| Compound | Case | Theory | Remark | Result |
|---|---|---|---|---|
| bare GaN(10-10) | surface N atom (bonded to 3 Ga, and to Zr of the adsorbate; 0.1 Å below the adsorbate-free surface's top heavy atom; one of 2 alike) beside intact adsorbed ZrCl4, coverage 1.01 per nm² | PBEsol ΔSCF on r2SCAN+rVV10 geometries | its lab check passed, but had no case like this | N 1s binding energy (referenced to the vacuum level of the adsorbate-free surface, calibrated to one measured line) 402.06 eV; N 1s binding energy shift relative to the substrate peak -0.02 eV |
| β-Si3N4(0001) (6.0 OH/nm², 6.0 NH/nm²) | surface N atom (bonded to 2 H and 2 Si; donating 2 H bonds to O; 1.3 Å below the adsorbate-free surface's top heavy atom) beside intact adsorbed Si2Cl6, coverage 0.67 per nm² | r2SCAN ΔSCF on r2SCAN+rVV10 geometries | its lab check passed, but had no case like this; the surface is metastable, as it has a lower form; partly dissociated, with a bond stretched by over 18%; a bond of the surface opens | N 1s binding energy (referenced to the vacuum level of the adsorbate-free surface, calibrated to one measured line) 405.86 eV; N 1s binding energy shift relative to the substrate peak 3.03 eV; ΔBE_initial(N 1s) vs. substrate peak 2.39 eV; final-state component of the N 1s CLS (referenced to the substrate line) 0.64 eV |
| bare Ti(0001) slab | N atom (in C6H12NSi2; bonded to 2 Si, and to 3 Ti of the surface) of reacted SiMe3(NHSiMe3) (split into C6H12NSi2 (on Ti) and 7 × H (on Ti)), coverage 0.84 per nm² | RPBE ΔSCF on r2SCAN+rVV10 geometries | its lab check passed, but had no case like this; other products may be lower | BE(N 1s) relative to the Fermi edge with single-line experimental calibration 397.32 eV |
| fluorinated (-111) face of monoclinic-phase HfO2 carrying 18.3 fluorine atoms per square nanometer | N atom (bonded to 2 C and Hf; one of 2 alike) of intact adsorbed HfCp(NMe2)3, coverage 0.76 per nm² | PBEsol ΔSCF on r2SCAN+rVV10 geometries | its lab check passed, but had no case like this; the surface is metastable, as it has a lower form; a bond of the surface opens | N 1s binding energy (referenced to the vacuum level of the adsorbate-free surface, calibrated to one measured line) 404.31 eV |